r2SCAN run on amorphous In-Ga-Zn-O (In:Ga:Zn = 4:1:1), In atom (bonded to 6 O; 3.96 Å from the defect) at interstitial H (charge -1; as a hydroxyl; nearest metals In at 2.5 Å, Zn at 2.6 Å, In at 2.7 Å, In at 2.7 Å and In at 3.0 Å) (remark: such values missed their lab check, which had only other elements; a learned potential made the glass; it may ionize in a larger cell; metals trap two of the electrons, and in HSE06 such forms are almost never as stable as charge +1; the sign means little, as η is near 1) finished: indium-115 quadrupolar coupling C_Q = 140 MHz, asymmetry parameter of the nuclear quadrupole interaction = 0.96
r2SCAN run on amorphous InGaZnO4 quenched at 3 K/ps, In atom (neighbours O at 2.07, 2.11 and 2.18 Å; H at 1.70 Å; nearest metal Ga at 3.32 Å; 1.7 Å from the defect) at interstitial H (charge -1; as H on metal; nearest metals In at 1.7 Å, Zn at 2.5 Å, Ga at 2.7 Å, Ga at 2.7 Å and Ga at 3.6 Å) (remark: such values missed their lab check, which had only other elements; a learned potential made the glass; usually not the lowest form at this charge; includes a lasting rearrangement of the glass) finished: indium-115 quadrupolar coupling C_Q = -470 MHz, asymmetry parameter of the nuclear quadrupole interaction = 0.34
r2SCAN run on In-Zn-O in the amorphous phase (In:Zn at. ratio 1:1), In atom (bonded to 5 O; to 6 O without the defect; 2.48 Å from the defect) at an O vacancy holding two H (charge +2; as one H on metal and a hydroxyl; the missing O was bonded to 2 In and 1 Zn; nearest metals Zn at 1.9 Å, In at 2.0 Å, In at 2.3 Å, In at 3.2 Å and In at 3.4 Å) (remark: such values missed their lab check, which had only other elements; a learned potential made the glass) finished: indium-115 quadrupolar coupling C_Q = 258 MHz, asymmetry parameter of the nuclear quadrupole interaction = 0.49
r2SCAN run on amorphous In-Ga-Zn-O (In:Ga:Zn = 2:1:1), In atom (bonded to 6 O; 3.85 Å from the defect) at interstitial H (charge -1; as H on metal; nearest metals Zn at 1.6 Å, In at 2.0 Å, In at 2.4 Å, Zn at 2.8 Å and Ga at 3.7 Å) (remark: such values missed their lab check, which had only other elements; a learned potential made the glass; usually not the lowest form at this charge; includes a lasting rearrangement of the glass) finished: indium-115 quadrupolar coupling C_Q = -159 MHz, asymmetry parameter of the nuclear quadrupole interaction = 0.28
HSE06 on r2SCAN geometries run on amorphous In-Ga-Zn-O (In:Ga:Zn = 3:1:1), In atom (bonded to 5 O; 2.90 Å from the defect) at interstitial H (charge +1; as a hydroxyl; nearest metals In at 2.6 Å, In at 2.7 Å, Zn at 2.9 Å, In at 2.9 Å and In at 3.1 Å) (remark: such values missed their lab check, which had only other elements; a learned potential made the glass; the sign means little, as η is near 1) finished: indium-115 quadrupolar coupling C_Q = -76 MHz
r2SCAN run on amorphous In-Ga-Zn-O (In:Ga:Zn = 4:2:3), In atom (bonded to 5 O; 3.92 Å from the defect) at an O vacancy (charge 0; the missing O was bonded to 2 In and 2 Zn; nearest metals In at 2.1 Å, Zn at 2.1 Å, Zn at 2.6 Å, In at 3.2 Å and In at 3.5 Å) (remark: such values missed their lab check, which had only other elements; a learned potential made the glass; it may ionize in a larger cell; includes a lasting rearrangement of the glass) finished: indium-115 quadrupolar coupling C_Q = 193 MHz, asymmetry parameter of the nuclear quadrupole interaction = 0.74
r2SCAN with semicore states run on amorphous In-Ga oxide (In:Ga = 2:1), In atom (bonded to 6 O at 2.13 to 2.55 Å), defect-free, quenched sample 1 (remark: such values missed their lab check, which had only other elements; a learned potential made the glass) finished: indium-115 quadrupolar coupling C_Q = 200 MHz
LAK on r2SCAN geometries run on am-In2O3, In atom (with a share of the trapped electrons; neighbours O at 2.08, 2.09, 2.27 and 2.31 Å; nearest metal In at 2.83 Å; 2.79 Å from the defect) at interstitial H (charge -1; as a hydroxyl; nearest metals In at 2.6 Å, In at 2.7 Å, In at 2.8 Å, In at 2.8 Å and In at 3.1 Å) (remark: such values missed their lab check, which had only other elements; a learned potential made the glass; it may ionize in a larger cell; metals trap two of the electrons, and in HSE06 such forms are almost never as stable as charge +1; includes a lasting rearrangement of the glass) finished: indium-115 quadrupolar coupling C_Q = 319 MHz, asymmetry parameter of the nuclear quadrupole interaction = 0.86
HSE06 on r2SCAN geometries run on amorphous In-Ga-Zn-O (In:Ga:Zn = 10:1:1), In atom (bonded to 5 O at 2.07 to 2.21 Å), pristine, quenched model 2 (remark: such values missed their lab check, which had only other elements; a learned potential made the glass) finished: indium-115 quadrupolar coupling C_Q = 372 MHz
LAK on r2SCAN geometries run on In-Ga-O in the amorphous phase (In:Ga at. ratio 3:1), In atom (bonded to 6 O at 2.12 to 2.31 Å), pristine, quenched model 1 (remark: such values missed their lab check, which had only other elements; a learned potential made the glass) finished: indium-115 quadrupolar coupling C_Q = -98 MHz
r2SCAN run on amorphous In-Ga-Zn-O (In:Ga:Zn = 1:1:2), In atom (bonded to 6 O; 3.87 Å from the defect) at interstitial H (charge -1; as H on metal; nearest metals Zn at 1.7 Å, In at 1.9 Å, Zn at 3.2 Å, Ga at 3.3 Å and Ga at 3.3 Å) (remark: such values missed their lab check, which had only other elements; a learned potential made the glass; usually not the lowest form at this charge) finished: indium-115 quadrupolar coupling C_Q = 335 MHz, asymmetry parameter of the nuclear quadrupole interaction = 0.58